Simulation summary

Q: What does PET-OMat-S (machine-learned potential) give for SrCaTa2O6 (P4/mmm) (at 8 GPa)?
A: The volume is 12.7 Å³/atom.

Task: estimate the PBEsol result for Cd$_2$ZnS$_3$ (P3m1, trigonal).
Answer: volume 22.9 Å³/atom

Q: What does PET-OMat-S (machine-learned potential) give for CoPdGeSi (Pmm2)?
A: The volume is 13.7 Å³/atom.

Q: What does RPBE+D3 give for InGaSeTe (R3m) (+2.4% biaxial strain in the (0001) plane)?
A: The volume is 31.6 Å³/atom.